Within r2SCAN+rVV10, the reaction O-H* + AlHMe2 → O-AlHMe* + CH4 (AlHMe2 = hydridodimethylaluminium) on non-crystalline SiO2 with 4.1 surface OH groups per square nanometer (1.45 nm² of surface per supercell) (remark: one patch of a glass that a learned potential made; the slab has a lower form) is found to have a H–C separation at the saddle point for the bond that forms of 1.56 angstrom, an Al–O separation at the saddle point for the bond that forms of 1.82 angstrom, a d_TS(O–H) of the bond cleaved in the reaction of 1.11 angstrom, a d_TS(Al–C) of the bond cleaved in the reaction of 2.05 angstrom, a lower limit on the imaginary-mode wavenumber at the TS of 550 cm-1 and a ΔZPE‡ relative to the separated reactants of -0.04 eV.

Within optB88-vdW//r2SCAN+rVV10, tris(cyclopentadienyl)lanthanum adsorbed on a full inhibitor layer of (dimethylamino)trimethylsilane (bound by SiMe3(NMe2) + H* → SiC3H9* + C2H7N; 2.5 per nm²), less one molecule per cell, on non-crystalline HfO2 with 6.7 surface OH groups per square nanometer (1.19 nm² of surface per supercell) (remark: not checked against measurements; one patch of a glass that a learned potential made) is found to have an E_ads of the molecule (negative = bound) of -1.52 eV.

The reaction O-H* + Hf(OiPr)4 → O-Hf(OiPr)3* + iPrOH (Hf(OiPr)4 = tetraisopropoxohafnium) on TiN(111) with θ(O) = 1 at the next N sites and θ(H) = 1/3 on top of the O (1.62 nm² periodic slab, gas held at 10 Pa) was studied in transition-state theory on r2SCAN+rVV10 (remark: this method missed its lab check on sticking probabilities; a lower path may exist), where its activation energy for reaction out of the adsorbed state from the Arrhenius equation at 250 °C equals 0.09 eV, its log₁₀ of the Arrhenius prefactor for the surface reaction starting from the adsorbed state, in s⁻¹, at 250 °C equals 12.4, its log10 of the rate constant from the adsorbed state in s⁻¹ at 250 °C equals 11.5 and its log10 of the reaction probability at 250 °C equals 0.0.